Simulation summary

| compound | space group | theory | E_form [eV atom⁻¹] |
|---|---|---|---|
| aluminum niobium oxide (AlNbO4) | Pnc2, No. 30 | RPA@r2SCAN | -3.00 |
| hafnium zirconium sulfide (Hf3Zr5S4) | Cm, No. 8 | optPBE-vdW | -1.13 |